Q: What does transition-state theory with Eckart tunneling on r²SCAN-D4//ωB97X-D3(BJ) give for the gas-phase abstraction ZrCl4 + SiCl3 → ZrCl3 + SiCl4 (remark: not checked against measurements)?
A: The log10 rate constant (cm3 molecule-1 s-1, 100 °C, high-P limit) is -18.0, the log10 rate constant (cm3 molecule-1 s-1, 200 °C, high-P limit) is -17.4, the log10 rate constant (cm3 molecule-1 s-1, 300 °C, high-P limit) is -16.9 and the log10 rate constant (cm3 molecule-1 s-1, 400 °C, high-P limit) is -16.6.

Q: What does r²SCAN-D4//ωB97X-D3(BJ) give for SF⁻ formation by electron impact on gas-phase S2F2 (ion-pair channel, with SF⁺ as co-product) (parent molecule: disulfur difluoride) (remark: not checked against measurements)?
A: The thermodynamic threshold energy at 0 K is 11.43 eV.

Task: estimate the r²SCAN result for a cobalt interstitial (Co_i) in MoN in Pnma, no. 62 (remark: not checked against measurements; the perfect host can distort, which makes this less sure).
Answer: solution energy of Co relative to bulk Co 4.30 eV

Task: estimate the r²SCAN+rVV10 result for the reaction N-H* + RuCp2 → N-Ru(C5H5)* + CpH (RuCp2 = bis(cyclopentadienyl)ruthenium) at a full inhibitor layer of acetic acid (bound by AcOH + NH2* → C2H3O2* + NH3; 4.3 per nm²), less one molecule per cell, on NH2/NH-terminated amorphous Si3N4 (4.3 NH2/nm², 4.3 NH/nm²) (surface cell area 1.16 nm²) (remark: one patch of a glass that a learned potential made; the slab has a lower form).
Answer: reacting H···C separation at the transition state 1.33 Å, reacting Ru···N separation at the transition state 2.25 Å, reacting N···H separation at the transition state 1.39 Å, reacting Ru-C distance at the transition state, shortest of 5 2.40 Å and longest reacting Ru–C distance at the TS (of 5) 3.64 Å

Task: estimate the r²SCAN-D4/SMD//B3LYP-D4 result for the aqueous oxidation of the Si-H bond of Si(OSiH3)(SiH3)(OH)-H (a cluster model of silicon with oxygen) by peracetic acid (3 further explicit waters, etchant at 1 mol/L, multistep oxidation) (remark: this method missed its lab check).
Answer: ΔG of the reactant complex vs. separated reactants (25 °C) 15.2 kJ mol⁻¹, Gibbs free energy of the first transition state (Si-O bond formation and 2 H transfers) relative to the separated reactants at 25 °C 47.9 kJ mol⁻¹, Gibbs free energy of the intermediate (adduct) relative to the separated reactants at 25 °C 44.9 kJ mol⁻¹, G_rel of TS2 (H–O formation + Si–H scission + O–O scission + H transfer, 25 °C, zero at isolated reactants) 49.2 kJ mol⁻¹ and G(product complex) − G(separated reactants) at 25 °C -435.0 kJ mol⁻¹

Q: What does HSE give for a bismuth substitutional neighboring a zinc substitutional (BiSi–ZnSi) in Si (net spin moment: 1 μB for charge 0, 0 μB for charge -1) (remark: such values missed their lab check)?
A: The photoluminescence linewidth at 0 K for recombination of a conduction-band electron with the defect in charge state 0 is 0.14 eV and the emission linewidth at 0 K for hole capture by the -1 charge state is 0.06 eV.

Task: estimate the r²SCAN ΔSCF on r²SCAN+rVV10 geometries result for a Si atom (in C4H12NSi; bonded to 2 H and N, and to O of the surface) of reacted SiH2(NHtBu)2 (split into C4H12NSi (on Hf and O) and C4H10N (on Hf)) on bare monoclinic HfO2(-111) (coverage 0.76 per nm²) (remark: not checked against measurements; other products may be lower).
Answer: core-level Si 2p3/2 binding-energy shift (relative to Si bonded to 2 H and 2 N in gaseous SiH2(NHtBu)2) 0.88 eV, initial-state part of the Si 2p3/2 shift (relative to Si bonded to 2 H and 2 N in gaseous SiH2(NHtBu)2) 1.96 eV and final-state (screening) part of the Si 2p3/2 shift (relative to Si bonded to 2 H and 2 N in gaseous SiH2(NHtBu)2) -1.08 eV

Q: What does r²SCAN ΔSCF give for an O atom (neighbours Ga at 1.85 Å (which has 4 O), In at 2.09 Å (5 O), In at 2.17 Å (5 O); 2.74 Å from the defect) at an O vacancy holding one H (charge -1; as H on metal; the missing O was bonded to 2 In, 1 Ga and 1 Zn; nearest metals In at 1.5 Å, In at 1.8 Å, In at 2.6 Å, In at 2.8 Å and Ga at 3.4 Å) in amorphous In-Ga-Zn oxide (In:Ga:Zn = 2:3:1) (remark: not checked against measurements; a learned potential made the glass; metals trap two of the electrons, and in HSE06 such forms are almost never as stable as charge +1; without the cell's charged background, about 0.2 eV higher per unit of positive charge)?
A: The ΔBE(O 1s) relative to the O mean in the defect-free film is 0.32 eV.

Q: What does r²SCAN give for a Zn atom (bonded to 5 O; 3.93 Å from the defect) at interstitial H (charge +1; as a hydroxyl; nearest metals Zn at 2.3 Å, Zn at 2.4 Å, Zn at 2.4 Å, In at 2.5 Å and Zn at 2.6 Å) in amorphous oxide with a metal composition of In:Ga:Zn = 1:1:4 (remark: not checked against measurements; a learned potential made the glass; includes a lasting rearrangement of the glass; without the cell's charged background, about 0.2 eV higher per unit of positive charge; with the core hole its sign may differ)?
A: The initial-state Zn 1s core-level shift (CLS) from the mean Zn binding energy in the defect-free film is -0.09 eV and the ΔEB(Zn 1s, initial state) with respect to the same site in the defect-free cell is -0.19 eV.

Task: estimate the PBE0-D3(BJ) result for the gas-phase reaction Pd(PF3)4 → Pd(PF3)3 + PF3 (remark: not checked against measurements).
Answer: bond-breaking enthalpy at 298 K 87.6 kJ mol⁻¹ and entropy of reaction, ΔS_rxn (T = 298 K, P = 1 bar) 214 J/(mol K)

Q: What does rev-vdW-DF2 give for CH3CH(CH3)NCH2 adspecies on the Si termination of CoSi2(111)?
A: The ΔZPE_ads is 0.05 eV, the net QTAIM charge on the adsorbate is -1.15 e, the ΔΦ (after minus before adsorption) at one adsorbate per 1.12 nm² is -0.82 eV and the highest unscaled harmonic adsorbate frequency ω_max is 3017 cm^-1.

Q: What does DLPNO-CCSD(T)/CBS//B3LYP-D4 plus ωB97M-V/SMD solvation give for the aqueous cleavage of the Ga-As bond of Ga(OH)2(H2O)-AsH2 (a cluster model of GaAs) by acid hydrolysis with H3O⁺ (no further explicit waters, etchant at 1 mol/L, hydrolysis) (remark: this method missed its lab check; includes the metal's uptake of water; the metal may hold too few waters; with so few waters the separated reactants lie too high, so the etchant seems too reactive)?
A: The ΔG of the reactant complex vs. separated reactants (25 °C) is -61.5 kJ mol⁻¹, the free energy of TS1 (H transfer) relative to isolated reactants at 25 °C is 23.2 kJ mol⁻¹, the relative Gibbs free energy of the intermediate at 25 °C (bond not yet cleaved, nothing new on the metal centre apart from water, separated reactants = 0) is -29.1 kJ mol⁻¹, the ΔG of TS2 vs. separated reactants (Ga–As cleavage, 25 °C) is -26.5 kJ mol⁻¹ and the G(product complex) − G(separated reactants) at 25 °C is -29.0 kJ mol⁻¹.

Q: What does rev-vdW-DF2//r²SCAN+rVV10 give for Mo(CO)6 adsorbed on a full inhibitor layer of butanethiol (bound by BuSH → C4H9S* + ½ H2; 5.9 per nm²) on bare Mo(110) (1.54 nm² cell) (remark: not checked against measurements)?
A: The molecular adsorption energy, E(surface + molecule) − E(surface) − E(molecule) is -0.31 eV.

Task: estimate the B3LYP-D4/C-PCM with no outer waters result for [Al(C2H5O7P2)(H2O)4] in aqueous solution (octahedral, singlet, ligand bound by 2 phosphoryl O, protonated at alcohol O and phosphoryl O; ligand, in any protonation state: 1-hydroxyethane-1,1-diphosphonate).
Answer: shortest bond length from Al to the ligand's phosphoryl O 1.831 Å, longest bond length from Al to the ligand's phosphoryl O 1.863 Å, shortest Al–Ow bond distance 1.922 Å and longest Al–O(aqua) distance 1.954 Å

Q: What does ωB97M-V//ωB97X-D3(BJ) give for the gas-phase dissociation HfF4(OH2)⁻ (in loosely held pieces) → HfF3(OH2)⁻ (as loosely held pieces) + F (remark: not checked against measurements)?
A: The D(0 K) is 6.20 eV.

Task: estimate the rev-vdW-DF2 result for an ordered monolayer of the phosphonic acid C8H19O3P (R-PO(OH)2 → RPO3H* + ½ H2, R = octyl) on bare Ta(110) (3.72 molecules per nm², 2 per cell) (remark: this kind of calculation missed its lab check).
Answer: d_SAM (top uncoated-surface atom to top adsorbate atom, excl. H) 10.0 Å

Task: estimate the r²SCAN+rVV10 on rescaled r²SCAN geometries result for I at a vacancy trap site in Rh in Fm-3m, no. 225 (remark: not checked against measurements; the small cell strains the interstitial, raising its energy).
Answer: log10 of the vacancy-to-host-atom ratio at which half of the iodine is trapped at 100 °C -111.0, log10 of the vacancy-to-host-atom ratio at which half of the iodine is trapped at 400 °C -61.4 and log10 of the vacancy-to-host-atom ratio at which half of the iodine is trapped at 800 °C -38.4

Task: estimate the transition-state theory on HSE06-D3(BJ)//r²SCAN+rVV10 result for the reaction [C2H3O2]* + Ru(tmm)(CO)3 → [C2H3O2]Ru(tmm)(CO)2* + CO (Ru(tmm)(CO)3 = tricarbonyl(trimethylenemethane)ruthenium) at a full inhibitor layer of acetic acid (bound by AcOH + OH* → C2H3O2* + H2O; 5.7 per nm²), less one molecule per cell, on wz-CoO(0001) with 5.7 bridging OH nm⁻², as a model of the native oxide on cobalt (1.40 nm² surface unit cell, gas-phase pressure of 10 Pa) (remark: not checked against measurements; an unconfirmed saddle; with estimated vibrations).
Answer: log10 k_fwd (k_fwd in s⁻¹, adsorbed reactant) at 250 °C -14.9

Q: What does PBE0-D3(BJ) give for the gas-phase reaction Ru(dmpd)2 + H2 → Ru(dmpd)H + Hdmpd (dmpd: 2,4-dimethylpentadienyl) (remark: not checked against measurements)?
A: The enthalpy change of the reaction at 298 K is 219.0 kJ mol⁻¹ and the entropy of reaction, ΔS_rxn (T = 298 K, P = 1 bar) is 121 J/(mol K).

Q: What does r²SCAN+rVV10//rev-vdW-DF2 give for H atom transfer from adsorbed CH3CCHC to the Al-terminated θ-CuAl2(001) surface, leaving CH2CCHC* (remark: the same calculation in rev-vdW-DF2 missed its lab check; the surface itself rearranges)?
A: The activation barrier relative to the adsorbed reactant is 1.08 eV.

Q: What does PBE0-D3(BJ) give for the gas-phase reaction PH2(NEt2) → PH + HNEt2 (remark: not checked against measurements)?
A: The enthalpy change of the reaction at 298 K is 200.5 kJ mol⁻¹ and the entropy of reaction, ΔS_rxn (T = 298 K, P = 1 bar) is 152 J/(mol K).

Task: estimate the optB88-vdW//rev-vdW-DF2 result for *AlH2 → *AlH + *H on the Al/Co-terminated CoAl(110) facet (remark: the same calculation in rev-vdW-DF2 missed its lab check).
Answer: activation barrier relative to the adsorbed reactant 0.04 eV

Task: estimate the LAK on r²SCAN geometries result for an O atom (bonded to 1 Ga and 2 Zn at 1.85 to 1.91 Å) in a-InGaZnO4 (low density, 5.53 g/cc) (quenched sample no. 8, free of defects) (remark: such values missed their lab check; a learned potential made the glass; the sign means little, as η is near 1).
Answer: ¹⁷O C_Q 4.72 MHz

Q: What does rev-vdW-DF2 on r²SCAN+rVV10 geometries give for one V atom on free-standing pristine monolayer GaSe (remark: not checked against measurements; the highest hop lies on one face, not in the crossing)?
A: The out-of-plane migration barrier through the layer, starting at the deepest site is 1.52 eV.